## oxygen vacancy in low-density amorphous InGaZnO4 (4.75 g/cm³), 168-atom cell, configuration 6
HSE06 + transition-state theory with r2SCAN prefactors results
remark: a learned potential made the glass; not checked against measurements
log10 D_eff [cm²/s] (T = 100 °C, EF = CBM, trapping at q = 0): -28.7
log10 D_eff [cm²/s] (T = 200 °C, EF = CBM, trapping at q = 0): -22.7
log10 D_eff [cm²/s] (T = 300 °C, EF = CBM, trapping at q = 0): -18.7
log10 D_eff [cm²/s] (T = 400 °C, EF = CBM, trapping at q = 0): -15.9

## Mg-substituted polar orthorhombic Hf0.5Zr0.5O2 with Mg on 3.12% of cation sites and 1.56% of the O sites vacant to compensate it, (001) film, +1% epitaxial strain, one Zr16Hf15MgO63 SQS supercell
GGA-PBEsol results
remark: not checked against measurements
lattice constant a: 5.286 angstrom
b-axis lattice parameter: 5.083 angstrom
unit-cell parameter c: 5.037 angstrom

## cubic ruthenium monoaluminide (Pm-3m), V substituting for Al at the (112) antiphase boundary, shift vector 1/2[11-1], laterally offset from the ideal fault structure
r²SCAN results
vanadium Bader net charge at the nearest site to the fault plane: 0.99 e
shortest interatomic distance from V at the site adjacent to the fault plane (closest site): 2.461 angstrom
net atomic charge of V from Bader analysis, far from the fault: 1.23 e
V nearest-neighbour distance far from the fault plane: 2.567 angstrom
relaxation volume Ω_rel in the bulk-like region distant from the fault: -0.1 Å3

## unmodified copper (100), ordered monolayer of the thiol C6H6S (R-SH → RS* + ½ H2, R = phenyl), 3.94 molecules/nm², 2 per cell
rev-vdW-DF2 results
remark: not checked against measurements; without the metal adatoms that real thiolates bind
energy of reaction per attached molecule starting from the unfunctionalised substrate and the gas (negative if downhill): -1.78 eV
SAM formation energy per area vs the unfunctionalized surface and gas-phase precursor (favorable when negative): -7.0 eV/nm²

## CF2O on Rh(211)
RPBE//rev-vdW-DF2 results
remark: the same calculation in rev-vdW-DF2 missed its lab check; some starts fell apart, so it may be short-lived
adsorption energy (negative values indicate binding): -0.04 eV
formation energy (gas-phase reference states: H2O, CH4, HF, H2): 2.95 eV

## amorphous SiO2, one CO molecule, at one cell's bottleneck, in a ring of 9 Si and 9 O atoms, centred 2.56 Å from the nearest atom of the undisturbed glass, closest contact C to O 2.74 Å, at the transition state
r2SCAN+rVV10 results
remark: a learned potential made the glass
highest harmonic frequency of the guest (host atoms fixed): 2180 cm⁻¹
2nd highest harmonic vibrational wavenumber of the guest in the rigid glass: 200 cm⁻¹
ω_harm of the guest (3rd highest mode, fixed host): 190 cm⁻¹
ω_harm of the guest (4th highest mode, fixed host): 110 cm⁻¹
ω_harm of the guest (5th highest mode, fixed host): 70 cm⁻¹

## aqueous cleavage of the Ge-Si bond of Ge(OSiH3)(SiH3)2-SiH3 (a cluster model of SiGe under its native oxide) by water, 3 additional explicit water molecules, pure water, direct pathway without an adduct
LC-ωPBE-D3(BJ)/SMD//B3LYP-D4 results
remark: this method missed its lab check; ωB97M-V's barriers for Ge and SiGe are far above those from measured etch rates
Δ‡G at 25 °C (greatest increase from the reactants or any preceding local minimum): 173.3 kJ/mol
log₁₀(k_TST/s⁻¹) per bond (pure H₂O, 25 °C): -17.6

## bare Ru(0001) slab, reaction Hf(NMe2)4 → C8H23HfN4* + H* (by C-H scission; Hf(NMe2)4 = tetrakis(dimethylamido)hafnium) at a full inhibitor layer of trimethoxy(propyl)silane (bound by Si(nPr)(OMe)3 → SiC6H15O3* + ½ H2; 1.9 per nm²), 1.57 nm² periodic slab model
rev-vdW-DF2//r2SCAN+rVV10 results
remark: not checked against measurements
transition-state energy relative to the separated reactants: 0.87 eV
activation barrier relative to the adsorbed state: 1.52 eV
transition-state energy difference between the inhibited and uninhibited surfaces (inhibited − uninhibited, each at its best site): 3.71 eV
ΔE, separated reactants → adsorbed products: 0.23 eV

## OH-terminated amorphous HfO2 (6.7 OH/nm²), reaction O-Hf(NMe2)3* + H2O → O-Hf(NMe2)2(OH)* + HNMe2 (co-reactant's ligand exchange; following O-H* + Hf(NMe2)4 → O-Hf(NMe2)3* + HNMe2; the grafted Hf is bonded to one O and one OH of the surface), 1.19 nm² simulation cell
RPBE//r2SCAN+rVV10 results
remark: r2SCAN+rVV10 missed its lab check on barriers; a barrierless path may exist; one patch of a glass that a learned potential made; the barrier may be largely the molecule's release from another site
Ea from the adsorbed state: -0.12 eV
transition-state energy relative to the separated reactants: -0.33 eV
reverse reaction barrier relative to the adsorbed product state: 0.55 eV
overall reaction barrier, maximum energy rise from any state to a subsequent state, including product desorption: 0.00 eV

## amorphous In-Ga-Zn oxide (In:Ga:Zn = 4:2:3), Ga atom (bonded to 5 O at 1.87 to 1.99 Å), defect-free, quenched sample 6
r²SCAN results
remark: such values missed their lab check; a learned potential made the glass
⁷¹Ga quadrupole coupling constant (C_Q): 14.3 MHz
EFG tensor asymmetry: 0.70

## CH3CH2CH2CH2(ads) on Mo3Si(110) with Si termination
rev-vdW-DF2 results
shortest C-Si distance (adsorbate C, surface Si): 1.93 angstrom
maximum C–C bond distance in the adsorbate: 1.53 angstrom

## sapphire (aluminium oxide), Ge_{Al}-Vac_{Al} complex, lowest-energy structure on the migration pathway
GGA-PBEsol results
remark: a rival form or path lies close; not checked against measurements
relaxation volume of the defect with charge -2, electron chemical potential at the VBM: 6.1 Å3
relaxation volume at charge -2, Fermi level at the bottom of the conduction band: -10.3 Å3

## amorphous oxide with a metal composition of In:Ga:Zn = 1:3:6, Zn atom (bonded to 3 O and 1 H; to 4 O without the defect; 1.78 Å from the defect) at an O vacancy holding one H (charge +1; as H on metal; the missing O was bonded to 1 In, 1 Ga and 2 Zn; nearest metals Ga at 1.9 Å, Zn at 2.0 Å, Zn at 2.4 Å, In at 2.8 Å and Zn at 3.6 Å)
LAK on r2SCAN geometries results
remark: such values missed their lab check; a learned potential made the glass
⁶⁷Zn C_Q: -24.3 MHz

## zincblende indium monophosphide, Bi_{In}
HSE06 results
closest bismuth–phosphorus distance, charge state +2: 2.61 angstrom
Bi dopant offset from the lattice site at q = +2: 0.03 angstrom
closest bismuth–phosphorus distance, charge state +1: 2.66 angstrom
Bi dopant offset from the lattice site at q = +1: 0.03 angstrom
closest bismuth–phosphorus distance, charge state 0: 2.68 angstrom
Bi dopant offset from the lattice site at q = 0: 0.18 angstrom

## complex of W-site vanadium and a neighboring hydrogen adatom in freestanding single-layer 2H-WSe2
HSE06 results
remark: the same atoms are lower as another defect; such sites, shapes and spins missed their lab check
M_tot (spin only, q = +1): 1 μ_B
nearest-neighbor distance of the V atom (to Se) in the +1 charge state: 2.45 angstrom
Bader charge on V (q = +1): 1.28 e
nearest-neighbor distance of the H atom (to Se) in the +1 charge state: 1.48 angstrom
z(H) − z(outer atomic plane), charge state q = +1: 1.28 angstrom
Bader charge on H (q = +1): -0.01 e

## the aqueous cleavage of the Sn-O bond of Sn(OH)3-OSn(OH)2CH3 (a cluster model of a tin-oxo resist) by HF, 3 further explicit waters, etchant at 1 mol/L, a path on which the metal first binds the new group
B3LYP-D4/C-PCM results
remark: this method missed its lab check; rough, as its top isn't a saddle; the metal has fewer neighbors than in many solids, so may react far more easily than its film; the metal may hold too few waters; ωB97M-V's barriers on metals are below measured ones; forms with a further bridge, which can be much lower, were left out
ΔG(lower → upper point) at T = 25 °C using the barrier-determining pair from ωB97M-V: 24.5 kJ/mol

## gaseous pyrrolidine
PBE0-D3(BJ)//ωB97X-D3(BJ) results
vertical IE: 8.77 eV
adiabatic IP: 7.69 eV

## gaseous MoMe2, name: dimethylmolybdenum
ωB97X-D3(BJ) results
distance from central Mo to ligand C: 2.107 angstrom
∠C–Mo–C: 117 degrees

## bare W(110), reaction Hf(MeCp)2Me(OMe) → Hf(MeCp)2(OMe)* + Me* (Hf(MeCp)2Me(OMe) = methoxo(methyl)bis(methylcyclopentadienyl)hafnium) at a full inhibitor layer of pyridine (bound by pyridine → C5H4N* + ½ H2; 4.7 per nm²), 1.48 nm² cell, gas at 10 Pa
transition-state theory on rev-vdW-DF2//r2SCAN+rVV10 results
remark: not checked against measurements; from a constrained structure, not a true saddle; with estimated vibrations
base-10 logarithm of the unimolecular rate constant from the adsorbed state in s⁻¹ at 250 °C: -34.8

## amorphous Si3N4 with 4.3 NH2 and 4.3 NH per nm², dichlorobis(cyclopentadienyl)hafnium adsorbed on a full inhibitor layer of acetic acid (bound by AcOH + NH2* → C2H3O2* + NH3; 4.3 per nm²), 1.16 nm² cell, gas at 10 Pa
transition-state theory on rev-vdW-DF2//r2SCAN+rVV10 results
remark: not checked against measurements; one patch of a glass that a learned potential made; the slab has a lower form; with estimated vibrations
log10 θeq of the intact molecule at 250 °C, neglecting reactions: -7.1

## adsorbed CCHCHC on N/Ti-terminated TiN(100)
rev-vdW-DF2 results
net adsorbate charge (Bader partitioning of the electron density): -0.39 e
work function change upon adsorption at one adsorbate per 1.07 nm²: 0.30 eV
maximum harmonic vibrational wavenumber of the adsorbate: 3029 cm⁻¹

## NiSi (Pnma), Co on Ni's site
PBEsol on r2SCAN geometries results
remark: not checked against measurements
dissolution energy of Co with elemental bulk Co and Ni as reference states: -0.21 eV

## reaction Si(OH)(CH3)(OSiH3)2 + H2O → CH4 + Si(OH)2(OSiH3)2 in aqueous solution, un-ionized molecules at 1 M in pure water, without explicit solvation
r2SCAN-D4/SMD//B3LYP-D4 results
remark: checked against only a few measurements
reaction Gibbs energy ΔrG at 25 °C: -100.6 kJ/mol

## Y-substituted polar orthorhombic Hf0.5Zr0.5O2 with Y on 6.25% of cation sites and 1.56% of the O sites vacant to compensate it, (001)-oriented film, ε = +1% (biaxial), one Hf15Zr15Y2O63 special quasirandom structure, monodomain, x1 along the long cell axis, x3 along P referenced to fluorite
r2SCAN+rVV10 results
clamped-ion piezoelectric stress constant e33: 0.57 C/m²
e33, ionic part: -2.26 C/m²
C33 at fixed internal atomic coordinates: 420 GPa

## gaseous HfH3⁺, cation of: hafnium trihydride
ωB97M-V//ωB97X-D3(BJ) results
ground state multiplicity M: 1

## bixbyite indium sesquioxide (Ia-3), H_{O}, defect charge +1, concentration 1e20 cm⁻³, carrier-phonon scattering not included
HSE06 (partly with r2SCAN force constants) + T-matrix and Boltzmann transport results
remark: the same calculation in r2SCAN missed its lab check on dopants that give free carriers; the defect's scattering is probably a little low; rough, as an atom is too loosely held to be harmonic
phonon thermal conductivity degradation (T = 300 K): 22 %
additional thermal resistivity at 300 K: 22 m K/kW

## bare Ru(0001) versus 4H-SiC(0001), with one OH on each top Si atom, initial uptake of bis(ethylcyclopentadienyl)ruthenium after the inhibitor (dimethylamino)trimethylsilane (100 Pa; a layer with a one-molecule gap in each cell wherever it stays), precursor pressure at the surface 10 Pa
transition-state theory on r2SCAN+rVV10 (no better than guessing on published processes) results
remark: this method missed its lab check on sticking probabilities; first steps on ideal surfaces, not a film's selectivity; this approach missed its lab check on selectivity; uptake on Ru(0001) may be too high; uptake on hydroxylated SiC may be too high
log10 of the uptake rate ratio, Ru(0001) versus hydroxyl-terminated SiC, 150 °C: 31.0
log10 of the uptake rate ratio, Ru(0001) versus hydroxyl-terminated SiC, 250 °C: 26.3
log10 of the uptake rate ratio, Ru(0001) versus hydroxyl-terminated SiC, 350 °C: 23.0

## freestanding (010)-oriented ZrO2 thin film 6 cation layers thick, cut from the ferroelectric orthorhombic Pca2_1 phase, polar axis ∥ c, biaxial strain ε = +1.5%, uncapped
LDA on r2SCAN+rVV10 geometries results
remark: not checked against measurements
energy of the bulk counterpart under the same strain above the strain-free bulk P21/c phase: 82.4 meV per cation

## N2H4* on (CH3)3CN-precovered Mo(110), 2.9 (CH3)3CN nm⁻², periodic surface cell of 1.75 square nanometres
rev-vdW-DF2 results
net adsorbate charge (Bader partitioning of the electron density): 0.02 e
change in surface work function after adsorption: -0.40 eV
maximum harmonic vibrational wavenumber of the adsorbate: 3319 cm⁻¹

## 4H-SiC(0001) slab with one H atom bonded to each top-layer Si atom, F atom (bonded to Si of the surface; accepting an H bond from F) of reacted XeF2 (split into Xe (with no bond to the surface), HF (with H from the slab, with no bond to the surface) and F (on Si)), coverage = 1.02/nm2
HSE06 ΔSCF on r2SCAN+rVV10 geometries results
remark: not checked against measurements; other products may be lower
ΔBE(F 1s) vs. F bonded to Xe in XeF2(g): 0.01 eV

## reaction ZrI3* → ZrI2* + I* on Si-terminated ZrSi2(021) (axes c < a < b)
RPBE//rev-vdW-DF2 results
ETS − EIS, with the adsorbed reactant as initial state: 0.46 eV

## surface reaction Al(N(CH3)2)3Cl(ads) → Al(N(CH3)2)3(ads) + Cl(ads) on Al3Ta(110) with Al termination
harmonic transition-state theory on RPBE//rev-vdW-DF2 results
base-10 logarithm of the forward reaction rate constant in s⁻¹ at 200 °C: 8.8
base-10 logarithm of the forward reaction rate constant in s⁻¹ at 300 °C: 9.7
base-10 logarithm of the forward reaction rate constant in s⁻¹ at 400 °C: 10.4
log10 of the reverse rate constant in s⁻¹ at 300 °C, per site at unit coverages: 3.6